Calculated properties

At the PET-OMat-S (machine-learned potential) level, PbCd3S3Se (P4/mmm) shows a Hill shear modulus of 29.50 GPa, an isotropic Young's modulus in the Voigt–Reuss–Hill (VRH) scheme of 75.88 GPa, an elastic constant C11 of 114.2 GPa, an elastic constant C12 of 36.54 GPa, an elastic constant C13 of 32.19 GPa and an elastic constant C33 of 103.3 GPa.
At the DFT (PBEsol) level, WGe (P4/nmm) (remark: doubtful: differences from other cells or methods may come from unequal k-meshes, smearings or other settings) shows a Hill shear modulus of 149.2 GPa, an isotropic Young's modulus in the Voigt–Reuss–Hill (VRH) scheme of 364.9 GPa, an elastic constant C11 of 350.3 GPa, an elastic constant C12 of 179.1 GPa, an elastic constant C13 of 144.1 GPa and an elastic constant C33 of 339.8 GPa.
At the HISS level, UKF6 (R-3) shows a Hill shear modulus of 5.03 GPa, an isotropic Young's modulus in the Voigt–Reuss–Hill (VRH) scheme of 12.98 GPa, an elastic constant C11 of 26.57 GPa, an elastic constant C12 of 13.61 GPa, an elastic constant C13 of 2.98 GPa and an elastic constant C33 of 12.27 GPa.
According to DFT (PBEsol), Ba2CdWO6 (Fm-3m) (on the lattice of Ba2ZnWO6) has a Hill shear modulus of 77.13 GPa, an isotropic Young's modulus in the Voigt–Reuss–Hill (VRH) scheme of 205.8 GPa, an elastic constant C11 of 352.4 GPa, an elastic constant C12 of 133.4 GPa and an elastic constant C44 of 60.80 GPa.
According to PET-MAD-S 1.6+D3(BJ) (machine-learned potential), NbGaF8 (Cmmm) has a Hill shear modulus of 33.71 GPa, an isotropic Young's modulus in the Voigt–Reuss–Hill (VRH) scheme of 79.50 GPa, a Voigt-Reuss-Hill Poisson ratio ν_VRH of 0.179, a polycrystalline longitudinal sound velocity of 4.513 km s⁻¹, an aggregate shear-wave velocity V_S of 2.822 km s⁻¹ and an elastic Debye temperature θ_D of 400.5 K.
According to SevenNet-0 (machine-learned potential), ZrAl2BaO6 (P4/mmm) has a Hill shear modulus of 94.99 GPa, an isotropic Young's modulus in the Voigt–Reuss–Hill (VRH) scheme of 246.0 GPa, an elastic constant C11 of 303.9 GPa, an elastic constant C12 of 179.5 GPa, an elastic constant C13 of 128.6 GPa and an elastic constant C33 of 318.5 GPa.
At the SevenNet-l3i5+D3(BJ) (machine-learned potential) level, OsBeSi (I4mm) shows a Hill shear modulus of 76.95 GPa, an isotropic Young's modulus in the Voigt–Reuss–Hill (VRH) scheme of 212.2 GPa, an elastic constant C11 of 361.7 GPa, an elastic constant C12 of 267.3 GPa, an elastic constant C13 of 207.2 GPa and an elastic constant C33 of 549.5 GPa.
At the DFT (PBEsol) level, CdCsCO3F (P-6m2) shows a Hill shear modulus of 19.06 GPa, an isotropic Young's modulus in the Voigt–Reuss–Hill (VRH) scheme of 51.71 GPa, an elastic constant C11 of 90.81 GPa, an elastic constant C12 of 47.62 GPa and an elastic constant C13 of 44.98 GPa.
At the PET-MAD-S 1.6 (machine-learned potential) level, PbNb2 (I4/mmm) shows a Hill shear modulus of 58.94 GPa, an isotropic Young's modulus in the Voigt–Reuss–Hill (VRH) scheme of 153.5 GPa, an elastic constant C11 of 203.6 GPa, an elastic constant C12 of 113.5 GPa, an elastic constant C13 of 83.76 GPa and an elastic constant C33 of 199.5 GPa.
At the GAM level, SnSr3S (Pm-3m) shows a Hill shear modulus of 19.23 GPa, an isotropic Young's modulus in the Voigt–Reuss–Hill (VRH) scheme of 46.83 GPa, an elastic constant C11 of 58.66 GPa, an elastic constant C12 of 12.17 GPa, an elastic constant C44 of 16.93 GPa and a Voigt-Reuss-Hill Poisson ratio ν_VRH of 0.218.
At the MACE-MPA-0 (machine-learned potential) level, Nd2MnIr4As3 (P-4m2) shows a Hill shear modulus of 46.53 GPa, an isotropic Young's modulus in the Voigt–Reuss–Hill (VRH) scheme of 126.2 GPa, an elastic constant C11 of 217.6 GPa, an elastic constant C12 of 107.9 GPa, an elastic constant C13 of 120.3 GPa and an elastic constant C33 of 180.9 GPa.
According to r2SCAN meta-GGA, CdK2Ge (Cmcm) (in the K2CdSn lattice) has a Hill shear modulus of 6.27 GPa, an isotropic Young's modulus in the Voigt–Reuss–Hill (VRH) scheme of 15.26 GPa, a Voigt-Reuss-Hill Poisson ratio ν_VRH of 0.218, a polycrystalline longitudinal sound velocity of 2.451 km s⁻¹ and an aggregate shear-wave velocity V_S of 1.472 km s⁻¹.
According to SevenNet-0 (machine-learned potential), URbF6 (R-3) has a Hill shear modulus of 6.05 GPa, an isotropic Young's modulus in the Voigt–Reuss–Hill (VRH) scheme of 15.62 GPa, an elastic constant C11 of 26.64 GPa, an elastic constant C12 of 11.83 GPa, an elastic constant C13 of 3.80 GPa and an elastic constant C33 of 22.40 GPa.
At the PET-MAD-S 1.6 (machine-learned potential) level, W8Ta2Zr (C2/m) shows a Hill shear modulus of 93.40 GPa, an isotropic Young's modulus in the Voigt–Reuss–Hill (VRH) scheme of 242.3 GPa, a Voigt-Reuss-Hill Poisson ratio ν_VRH of 0.297, a polycrystalline longitudinal sound velocity of 4.317 km s⁻¹, an aggregate shear-wave velocity V_S of 2.319 km s⁻¹ and an elastic Debye temperature θ_D of 301.5 K.
At the PET-OMat-S (machine-learned potential) level, MnPtY (Pmma) (remark: not the ground state; doubtful: it relaxed to a cell whose proportions differ from the given one's by over 8%) shows a Hill shear modulus of 29.79 GPa, an isotropic Young's modulus in the Voigt–Reuss–Hill (VRH) scheme of 77.89 GPa, a Voigt-Reuss-Hill Poisson ratio ν_VRH of 0.307, a polycrystalline longitudinal sound velocity of 3.414 km s⁻¹, an aggregate shear-wave velocity V_S of 1.801 km s⁻¹ and an elastic Debye temperature θ_D of 219.3 K.
At the SevenNet-0 (machine-learned potential) level, VKHFCl2 (Pmmm) shows a Hill shear modulus of 15.43 GPa, an isotropic Young's modulus in the Voigt–Reuss–Hill (VRH) scheme of 40.14 GPa, a Voigt-Reuss-Hill Poisson ratio ν_VRH of 0.301, a polycrystalline longitudinal sound velocity of 4.739 km s⁻¹, an aggregate shear-wave velocity V_S of 2.530 km s⁻¹ and an elastic Debye temperature θ_D of 306.1 K.
At the r2SCAN meta-GGA level, Pd2HfO6 (P-31m) shows a Hill shear modulus of 100.8 GPa, an isotropic Young's modulus in the Voigt–Reuss–Hill (VRH) scheme of 263.4 GPa, an elastic constant C11 of 375.4 GPa, an elastic constant C12 of 177.6 GPa and an elastic constant C13 of 183.2 GPa.
At the PET-OMAD-S (machine-learned potential) level, Al4ZnAs4S (R3m) shows a Hill shear modulus of 35.28 GPa, an isotropic Young's modulus in the Voigt–Reuss–Hill (VRH) scheme of 90.15 GPa, an elastic constant C11 of 122.0 GPa, an elastic constant C12 of 44.19 GPa, an elastic constant C13 of 36.42 GPa and an elastic constant C33 of 130.8 GPa.
At the PET-OMAD-S (machine-learned potential) level, PbMg5SSe5 (R3) shows a Hill shear modulus of 10.37 GPa, an isotropic Young's modulus in the Voigt–Reuss–Hill (VRH) scheme of 28.65 GPa, an elastic constant C11 of 57.98 GPa, an elastic constant C12 of 41.65 GPa, an elastic constant C13 of 31.24 GPa and an elastic constant C33 of 45.41 GPa.
According to PET-MAD-S 1.6 (machine-learned potential), CuNa2SbS4 (I-42m) has a Hill shear modulus of 7.96 GPa, an isotropic Young's modulus in the Voigt–Reuss–Hill (VRH) scheme of 22.35 GPa, an elastic constant C11 of 46.56 GPa, an elastic constant C12 of 35.79 GPa, an elastic constant C13 of 29.86 GPa and an elastic constant C33 of 64.48 GPa.
According to MACE-MPA-0 (machine-learned potential), Al4MgY (F-43m) (in the CaMgAl4 lattice) has a Hill shear modulus of 26.96 GPa, an isotropic Young's modulus in the Voigt–Reuss–Hill (VRH) scheme of 70.37 GPa, an elastic constant C11 of 98.12 GPa, an elastic constant C12 of 41.10 GPa, an elastic constant C44 of 25.98 GPa and a Voigt-Reuss-Hill Poisson ratio ν_VRH of 0.305.
According to vdW-DF-cx, PoAsBr (P3m1) has a Hill shear modulus of 23.36 GPa, an isotropic Young's modulus in the Voigt–Reuss–Hill (VRH) scheme of 59.69 GPa, an elastic constant C11 of 82.04 GPa, an elastic constant C12 of 23.21 GPa and an elastic constant C13 of 33.17 GPa.
According to DFT (PBEsol), InSc2AlN4 (P2/m) has a Hill shear modulus of 129.6 GPa, an isotropic Young's modulus in the Voigt–Reuss–Hill (VRH) scheme of 323.1 GPa, a Voigt-Reuss-Hill Poisson ratio ν_VRH of 0.246, a polycrystalline longitudinal sound velocity of 8.377 km s⁻¹ and an aggregate shear-wave velocity V_S of 4.859 km s⁻¹.
At the PET-OMat-S (machine-learned potential) level, In6AgPdNi4 (P2/m) shows a Hill shear modulus of 38.15 GPa, an isotropic Young's modulus in the Voigt–Reuss–Hill (VRH) scheme of 100.6 GPa, a Voigt-Reuss-Hill Poisson ratio ν_VRH of 0.318, a polycrystalline longitudinal sound velocity of 4.169 km s⁻¹, an aggregate shear-wave velocity V_S of 2.152 km s⁻¹ and an elastic Debye temperature θ_D of 268.3 K.